According to r2SCAN, monoclinic Cd₃ZnS₃Se (010) (Cm, no. 8) (10.2 Å slab) has a surface energy σ of 0.36 J/m².

At the HSE06 level, orthorhombic KHg₂AlS₄ (100) (I222, no. 23) (12.8 Å slab) shows a surface energy σ of 0.39 J/m².

At the PBEsol level, orthorhombic MgScZn₃ (001) (Cmcm, no. 63) (4.3 Å slab) shows a surface energy σ of 1.31 J/m².

At the SevenNet-0 (machine-learned potential) level, monoclinic Na₂ThAg₂Se₄ (001) (C2/m, no. 12) (6.9 Å slab) shows a surface energy σ of 0.15 J/m².

At the N12 level, orthorhombic Hf₃Se (110) (Cmcm, no. 63) (10.1 Å slab) (remark: doubtful: it includes the strain energy of another functional's geometry) shows a surface energy σ of 1.87 J/m².

According to LDA, monoclinic Ir₂Sn₃ (010) (C2/c, no. 15) (6.0 Å slab) (remark: doubtful: it includes the strain energy of another functional's geometry) has a surface energy σ of 1.30 J/m².

According to HSE06, rhombohedral Sc₄Pt₂CuZn (11-20) (R-3m, no. 166) (4.6 Å slab) (remark: doubtful: it includes the strain energy of another functional's geometry) has a surface energy σ of 1.27 J/m².

At the MEAM (force field) level, the (010) surface of MnFe7 (Cmmm) (7.9 Å film) shows a surface energy σ of 2.25 J/m².

According to HSE06, monoclinic La₂NiAu₂ (010) (C2/m, no. 12) (8.0 Å slab) (remark: doubtful: it includes the strain energy of another functional's geometry) has a surface energy σ of 1.03 J/m².

At the HSE06 level, hexagonal Hf₃Co₂Au₃ (10-10) (P-62m, no. 189) (12.0 Å slab) (remark: doubtful: it includes the strain energy of another functional's geometry) shows a surface energy σ of 2.40 J/m².

At the HSE06 level, rhombohedral ScIn₃GaN₅ (11-20) (R3m, no. 160) (5.2 Å slab) shows a surface energy σ of 1.53 J/m².

At the r2SCAN level, orthorhombic Pt₅Pd₄ (001) (Immm, no. 71) (5.8 Å slab) shows a surface energy σ of 1.98 J/m².